β-quartz silicon dioxide, biaxially strained by -1.2% in the (11-20) plane | PBEsol | strain normal to the (11-20) plane: 1.254 %